First-principles data

| compound | symmetry | method | result |
|---|---|---|---|
| Ni₃Sc | R3̄m, no. 166 | r2SCAN | μ_0M_s 0.15 T; spin polarization P at the Fermi energy -45 % |
| Ce₃NS₃ | Pnma, no. 62 | r2SCAN | μ_0M_s 0.21 T; spin polarization P at the Fermi energy 91 % |
| Cu₂Mn₃O₂₄P₆Ti | P1, no. 1 | r2SCAN+U | μ_0M_s 0.25 T |
| La₆NNi₂ | P2₁/c, no. 14 | r2SCAN | μ_0M_s 0.014 T; spin polarization P at the Fermi energy 2 % |
| Rb2NpF8 | I4/mmm | r2SCAN | μ_0M_s 0.048 T |
| AuFe₂Pd₂ | C2/m, no. 12 | r2SCAN | μ_0M_s 1.13 T; spin polarization P at the Fermi energy -46 % |
| As₇Co₁₂Sc₂ | P6̄, no. 174 | r2SCAN | μ_0M_s 0.40 T; spin polarization P at the Fermi energy 74 % |
| C₁₄H₃₀CuN₈O₂S₂ | P1̄, no. 2 | r2SCAN+rVV10 | μ_0M_s 0.024 T |
| Ca2TiNi3As4 | P-4m2 | r2SCAN | μ_0M_s 0.022 T; spin polarization P at the Fermi energy 42 % |
| pyrochlore O₇Pu₂Zr₂ | - | r2SCAN | μ_0M_s 0.77 T |
| Cl₆CsFeSb | C2, no. 5 | r2SCAN+U+rVV10 | μ_0M_s 0.16 T |
| AlTi₇ | Fm3̄m, no. 225 | r2SCAN | μ_0M_s 0.030 T; spin polarization P at the Fermi energy 1 % |